DFT results

* CdPb2S3 (Immm, No. 71), (100)-oriented surface, 6.0 Å thick: TPSS (remark: doubtful: it includes the strain energy of another functional's geometry) specific surface energy 0.66 J/m^2
* Hg2CdSeTe2 (I-4m2, No. 119), Cl_{Te} center, substitution level 1/10: N12 theoretical E_LUMO − E_HOMO 0.000 eV